r2SCAN+rVV10 gives the (201) surface of KAgSnTe2 (space group Pnma) a surface energy σ of 0.31 J/m². r2SCAN meta-GGA predicts that a (10-10) slab of Y2AgGaO5 (space group No. 157) has a surface energy σ of 1.03 J/m². r2SCAN+rVV10 predicts that a (101) slab of Mg2TlSn2As5 (space group No. 81) has a surface energy σ of 0.75 J/m². r2SCAN+rVV10 gives a (11-24) slab of ordered Ta1.5Nb0.5S3 (space group No. 182) a surface energy σ of 1.64 J/m².